Compound; Space group; Case; Method; Remark; Result
Co₃AuSb₁₂; R3̄; neutral gold-on-antimony antisite defect (Au_Sb) (next to 2 Co), 32-atom host supercell, chemical potentials taken from the elemental phases; SCAN+rVV10; doubtful: it includes the strain energy of another functional's geometry; defect formation energy 0.78 eV
Cu3Au-type PtCu₃; -; sodium-for-platinum substitution (Na_Pt), site fraction 1/8; DFT (PBEsol); -; electronic density of states near the Fermi level (within about 0.4 eV) 0.396 states/eV per atom